{"formula": "CH2 on the (0001) surface of ruthenium precovered with 2.0 CH2CHCHCH2 species per nm²", "case": "slab cell with a surface area of 1.02 nm²", "xc": "rev-vdW-DF2", "shortest adsorbate-to-substrate C–Ru bond distance [angstrom]": 2.07, "shortest adsorbate-to-substrate H–Ru bond distance [angstrom]": 1.83, "longest C-H bond length in the adsorbate [angstrom]": 1.21}
{"formula": "CCHCHCCHC* on Al/Ru-terminated RuAl(110)", "xc": "rev-vdW-DF2", "shortest adsorbate-to-substrate C–Ru bond distance [angstrom]": 1.89, "shortest adsorbate-to-substrate C–Al bond distance [angstrom]": 1.97, "longest C-C bond length in the adsorbate [angstrom]": 1.47, "longest C-H bond length in the adsorbate [angstrom]": 1.10}